## Nb₇Rh (No. 166), (01-12) slab
r²SCAN results
remark: on (01−12), with the saddle 2.37 eV below the gas
ΔE‡_diss from N₂(g) (r²SCAN): 0.00 eV

## EuIn₂ (No. 194), (0001) slab
r²SCAN results
remark: on the Eu side of (0001), next to Eu and In
ΔE‡_diss from N₂(g) (r²SCAN): 2.29 eV
ΔE‡_diss(N₂*, r²SCAN): 2.88 eV
r²SCAN transition state energy for dissociative chemisorption of N₂: 2.288 eV
r2SCAN final-state (FS) energy of N₂ split into neighbouring adsorbates: 2.24 eV

## WRh (No. 51), (001) slab
r²SCAN results
remark: on (001), next to Rh and W
ΔE‡_diss from N₂(g) (r²SCAN): 0.57 eV
ΔE‡_diss(N₂*, r²SCAN): 1.01 eV
r²SCAN transition state energy for dissociative chemisorption of N₂: 0.572 eV
r2SCAN final-state (FS) energy of N₂ split into neighbouring adsorbates: 0.12 eV

## HfZn (No. 221), (110) slab
r²SCAN results
remark: on (110), with the saddle 0.96 eV below the gas
ΔE‡_diss from N₂(g) (r²SCAN): 0.00 eV

## GaHf₃N₂ (No. 194), (10-10) slab
r²SCAN results
remark: on (10−10), next to Ga and Hf
ΔE‡_diss from N₂(g) (r²SCAN): 0.72 eV
r2SCAN final-state (FS) energy of N₂ split into neighbouring adsorbates: -2.87 eV

## CaPd₄Si₂ (No. 136), (211) slab
r²SCAN results
remark: on (211), next to Ca, Pd and Si
ΔE‡_diss from N₂(g) (r²SCAN): 2.05 eV
ΔE‡_diss(N₂*, r²SCAN): 2.32 eV
r²SCAN transition state energy for dissociative chemisorption of N₂: 2.048 eV
r2SCAN final-state (FS) energy of N₂ split into neighbouring adsorbates: 0.18 eV

## La₆Fe₉Al₄As (No. 140), (001) slab
r²SCAN results
remark: on the La side of (001)
ΔE‡_diss from N₂(g) (r²SCAN): 0.00 eV

## HfCu4Al8 (I4/mmm), (100) surface
r²SCAN results
remark: on the HfAl4 side of (100), nearest to Al and Hf
ΔE‡_diss from N₂(g) (r²SCAN): 0.57 eV

## W₂Ga (No. 164), (01-11) slab
r²SCAN results
remark: on (01−11)
ΔE‡_diss from N₂(g) (r²SCAN): 0.00 eV

## Y6In3O2 (I4/mmm), (001) surface
r²SCAN results
remark: on (001), next to In and Y
ΔE‡_diss from N₂(g) (r²SCAN): 0.35 eV
r2SCAN final-state (FS) energy of N₂ split into neighbouring adsorbates: -3.87 eV

## W2In (P-3m1), (01-11) surface
r²SCAN results
remark: on (01−11), next to W
ΔE‡_diss from N₂(g) (r²SCAN): 0.22 eV
r2SCAN final-state (FS) energy of N₂ split into neighbouring adsorbates: -2.52 eV

## Ti9In3O2 (C2/m), (001) surface
the study of a molecule's splitting in DFT (r²SCAN, on a path from the gas that only a learned potential relaxed) results
remark: on the Ti3In side of (001)
ΔE‡_diss from N₂(g) (r²SCAN): 0.00 eV

## Ti₂GaGe₃ (No. 38), (113) slab
r²SCAN results
remark: on the second side of (113), next to Ge and Ti
ΔE‡_diss from N₂(g) (r²SCAN): 1.14 eV

## Hf₂CN (No. 166), (10-14) slab
r²SCAN results
remark: on (10−14), next to C and Hf
ΔE‡_diss from N₂(g) (r²SCAN): 1.80 eV
r2SCAN final-state (FS) energy of N₂ split into neighbouring adsorbates: 0.07 eV

## YMg4Ga2 (P42/mnm), (211) surface
r²SCAN results
remark: on (211), next to Ga, Mg and Y
ΔE‡_diss from N₂(g) (r²SCAN): 0.07 eV
r2SCAN final-state (FS) energy of N₂ split into neighbouring adsorbates: -1.10 eV

## Mo2Al (P-3m1), (01-11) surface
r²SCAN results
remark: on (01−11), with the saddle 0.18 eV below the gas
ΔE‡_diss from N₂(g) (r²SCAN): 0.00 eV